First-principles data

formula  symmetry  method  result
La₂BiO₂  I4/mmm  DFT (r2SCAN)  quadrupole coupling size (Bi) 804 MHz; highest NQR line (Bi) 134 MHz; field gradient Vzz (O) 0.59 ×10²¹ V/m²; field gradient's asymmetry (O) 0.00; quadrupole coupling size (O) 0.362 MHz; highest NQR line (O) 0.109 MHz
β-hafnium(IV) fluoride  -  hybrid DFT (HSE06)  theoretical band gap 7.8 eV
Cr4AsP3  Pmm2  DFT (r2SCAN)  largest spin moment within a sphere 2.61 μB; best other order less best altermagnet -4.3 meV per magnetic atom
CuNO3  R-3c  r2SCAN+SOC  valence spin splitting 0.00 meV; valence spin splitting coefficient α 0.00 eV Å; conduction spin splitting 0.00 meV; conduction spin splitting coefficient α 0.00 eV Å
iodine(III) chloride  P1̄  r2SCAN+rVV10  elastic constant (C24) 0.0 GPa; elastic constant (C25) -2.1 GPa; elastic constant (C26) 1.9 GPa; elastic constant (C34) -1.4 GPa; elastic constant (C35) 5.9 GPa; elastic constant (C36) 1.5 GPa
Cu₂ZnF₈  P4/mcc  DFT (r2SCAN)  density 4.42 g/cm³
Sr₂Ir₂GaSi  P4mm  DFT (r2SCAN)  plasma frequency 3.21 eV; rms Fermi velocity 4.46 ×10⁵ m/s; resistivity times mean free path 21.9 ×10⁻¹⁶ Ω m²; lowest plasma frequency 3.15 eV; highest plasma frequency 3.33 eV; resistivity times mean free path along best axis 21.0 ×10⁻¹⁶ Ω m²
C₁₂H₈CuMo₃N₄O₁₁  P1̄  r2SCAN+rVV10  mean Bader basin volume (Cu) 9.1 Å³; mean Bader basin volume (Mo) 10.0 Å³; mean Bader basin volume (C) 9.1 Å³; mean Bader basin volume (O) 16.0 Å³; mean Bader basin volume (N) 12.0 Å³; mean Bader basin volume (H) 5.7 Å³
Eu₂Si  Pnma  DFT (r2SCAN)  field gradient Vzz (Si) 0.64 ×10²¹ V/m²; field gradient's asymmetry (Si) 0.20
Pd7CuAs2  I4/mmm  DFT (r2SCAN)  resistivity times mean free path along worst axis 17.2 ×10⁻¹⁶ Ω m²
KNaSe₅  Cm  r2SCAN+rVV10  electron mass (at 24° from [101]) 0.15 m_e; electron mass (along b) 1.1 m_e; electron mass (at 15° from [10−1]) 1.4 m_e
Ti2RhPd  P4/mmm  DFT (r2SCAN)  volume 15 Å³ per atom
YAg₃Al₂  Cmmm  DFT (r2SCAN)  resistivity times mean free path along worst axis 14.7 ×10⁻¹⁶ Ω m²
Li₈InO₆  R3̄  DFT (r2SCAN)  volume 9 Å³ per atom
CaPt₂InSi  P4/nmm  DFT (r2SCAN)  quadrupole coupling size (In) 100 MHz; highest NQR line (In) 16.7 MHz; field gradient Vzz (Si) -2.28 ×10²¹ V/m²; field gradient's asymmetry (Si) 0.00
SrRhPdGe₂  P4/nmm  DFT (r2SCAN)  states at the Fermi level 0.35 per eV per atom